According to DFT (PBEsol), wurtzite CdTe (P6₃mc, no. 186) (+3% equibiaxial strain in (11-20), other strain components zero) has a total energy per atom referenced to zero strain of 16.72 meV atom⁻¹ and a mean in-plane normal stress in the tension-positive convention of 2.450 GPa. At the PET-OMAD-S (machine-learned potential) level, Au₃Cu (Pm-3m, no. 221) (under uniaxial strain of -3% in the [111] direction) shows a total energy per atom referenced to zero strain of 5.267 meV atom⁻¹ and a stress along the uniaxial loading direction (positive for tension) of -3.622 GPa. According to AM05, B2Al4P5As (P3m1) (+1.5% biaxial strain in the (0001) plane, other dimensions held) has a total energy per atom referenced to zero strain of 5.054 meV atom⁻¹ and a mean in-plane normal stress in the tension-positive convention of 2.958 GPa. According to Stillinger-Weber (force field), wurtzite SZn (under uniaxial strain of -1.5% in the [1-100] direction) has a total energy per atom referenced to zero strain of 0.943 meV atom⁻¹ and a stress along the uniaxial loading direction (positive for tension) of -1.013 GPa. According to DFT (r2SCAN), TaRhSn (F-43m) (+1.5% biaxial strain in the (001) plane) has a total energy per atom referenced to zero strain of 7.160 meV atom⁻¹ and a mean in-plane normal stress in the tension-positive convention of 3.957 GPa. At the DFT (PBEsol) level, Al₂GaPSb₂ (P3m1, no. 156) (+2.4% equibiaxial strain in (0001)) shows a total energy per atom referenced to zero strain of 10.59 meV atom⁻¹ and a mean in-plane normal stress in the tension-positive convention of 2.652 GPa. At the DFT (r2SCAN) level, C54 Si₂Ti (Fddd, no. 70) (under uniaxial strain of +1.2% in the [001] direction) (remark: doubtful) shows a total energy per atom referenced to zero strain of 2.274 meV atom⁻¹. According to PET-OMat-S (machine-learned potential), AgLa₅ (P4/mmm, no. 123) (+3% equibiaxial strain in (110), other strain components zero) has a total energy per atom referenced to zero strain of 10.93 meV atom⁻¹ and a mean in-plane normal stress in the tension-positive convention of 1.620 GPa. At the SevenNet-l3i5 (machine-learned potential) level, As₂B₄PSb (R3m, no. 160) (+1% equibiaxial strain in (11-20)) shows a total energy per atom referenced to zero strain of 2.143 meV atom⁻¹ and a mean in-plane normal stress in the tension-positive convention of 2.361 GPa. According to DFT (PBEsol), HKRb₂Te (P4/mmm, no. 123) (under uniaxial strain of +2% in the [100] direction) has a total energy per atom referenced to zero strain of 1.277 meV atom⁻¹ and a stress along the uniaxial loading direction (positive for tension) of 0.617 GPa. At the SevenNet-0 (machine-learned potential) level, RbAsS2 (Cc) (-1% biaxial strain in the (010) plane) shows a total energy per atom referenced to zero strain of 0.660 meV atom⁻¹ and a mean in-plane normal stress in the tension-positive convention of -0.315 GPa. At the rev-vdW-DF2 level, S₅SeW₂Zr (Cm, no. 8) (+2.25% equibiaxial strain in (001), other strain components zero) shows a total energy per atom referenced to zero strain of 7.954 meV atom⁻¹ and a mean in-plane normal stress in the tension-positive convention of 2.645 GPa. According to DFT (PBEsol), ordered AlP₀.₇₅As₀.₂₅ (Amm2, no. 38) (-4.5% equibiaxial strain in (010), other strain components zero) has a total energy per atom referenced to zero strain of 58.05 meV atom⁻¹ and a mean in-plane normal stress in the tension-positive convention of -10.58 GPa. According to rev-vdW-DF2, MoSTe (R3m, no. 160) (+1% equibiaxial strain in (0001)) has a total energy per atom referenced to zero strain of 2.482 meV atom⁻¹ and a mean in-plane normal stress in the tension-positive convention of 1.932 GPa. At the CHGNet 0.3.0 (machine-learned potential) level, zinc-blende GaN (-2.4% equibiaxial strain in (001)) shows a total energy per atom referenced to zero strain of 8.681 meV atom⁻¹ and a mean in-plane normal stress in the tension-positive convention of -4.774 GPa. According to MS0, Ba₂SSeTe₂ (P1, no. 1) (-1.2% equibiaxial strain in (001)) has a total energy per atom referenced to zero strain of 2.285 meV atom⁻¹ and a mean in-plane normal stress in the tension-positive convention of -0.769 GPa. At the DFT (PBEsol) level, AlIn₂N₅Y₂ (R-3m, no. 166) ([0001]–[11-20] shear strain: +3%) shows a total energy per atom referenced to zero strain of 3.093 meV atom⁻¹ and a shearing stress (τ) of 2.664 GPa. According to PET-OMAD-S (machine-learned potential), AlTe (Fm-3m, no. 225) (under uniaxial strain of -1.5% in the [001] direction) has a total energy per atom referenced to zero strain of 1.586 meV atom⁻¹ and a stress along the uniaxial loading direction (positive for tension) of -1.507 GPa. According to DFT (PBEsol), GeLi₂Se₃ (Imm2, no. 44) (-1% equibiaxial strain in (001)) has a total energy per atom referenced to zero strain of 0.633 meV atom⁻¹ and a mean in-plane normal stress in the tension-positive convention of -0.443 GPa. According to CHGNet 0.3.0 (machine-learned potential), Ta2Co3Cu (R-3m) (+6.75% shear strain between [0001] and [1-100]) has a total energy per atom referenced to zero strain of 8.265 meV atom⁻¹ and a shearing stress (τ) of 3.242 GPa. At the hybrid DFT (HSE06) level, Pb2GeSn (P3m1) (-1.6% biaxial strain in the (0001) plane) (remark: doubtful) shows a total energy per atom referenced to zero strain of 4.958 meV atom⁻¹. At the DFT (LDA) level, GaN₂Y (P-4m2, no. 115) (under uniaxial strain of +1% in the [100] direction) shows a total energy per atom referenced to zero strain of 0.554 meV atom⁻¹ and a stress along the uniaxial loading direction (positive for tension) of 1.403 GPa. According to PET-MAD-S 1.6 (machine-learned potential), Au₂GeHgTe₄ (I-42m, no. 121) (under uniaxial strain of +1% in the [100] direction) has a total energy per atom referenced to zero strain of 0.164 meV atom⁻¹ and a stress along the uniaxial loading direction (positive for tension) of 0.163 GPa. According to r2SCAN+D3(BJ), HfS₆Se₄Sn₄ (P3m1, no. 156) (+1.5% equibiaxial strain in (0001), other strain components zero) has a total energy per atom referenced to zero strain of 5.276 meV atom⁻¹ and a mean in-plane normal stress in the tension-positive convention of 2.253 GPa.